rev-vdW-DF2 gives ordered W0.25Mo0.75Se0.25Te1.75 in P3m1 (+1.5% uniaxial strain parallel to [11-20]) an average transverse strain of -0.319 %.

DFT-PBEsol gives Ca3Ce3CdPb in R-3m a mean atomic volume of 28.7 Å³/atom.